first transition state of Ga-N bond breaking in the wet etching of GaN by aqueous HF2⁻ (cluster model Ga(OH)F(H2O)-NHGa(OH)2(H2O)), 3 further explicit waters, etchant at 1 mol/L, a path on which the metal first binds the new group; at this point: Ga-F forms; ωB97M-V/SMD//B3LYP-D4; Wiberg bond index (WBI) for the Ga-N bond to the departing group: 0.51; IAO atomic charge at the Ga centre: 1.36 e; leaving-nitrogen IAO charge: -0.96 e; Wiberg bond index of the forming Ga–F bond: 0.10